First-principles data

Q: What does DFT-PBEsol give for Cl solute atom at a CSL interface of Cu(111) and Ru(0001) (solute coverage 1 atom per 0.72 nm², 13:12 coincidence cell, 16.1° rotation, Ru strained -2.7% and -2.7%) (remark: the same calculation in r2SCAN missed its lab check; an idealized interface, with no sites tried inside the Ru; the conductor would break within itself first)?
A: The Rice-Wang embrittlement energy per solute atom, signed negative for embrittlers and positive for cohesion enhancers, solute ending up on the Cu fracture surface is -3.12 eV.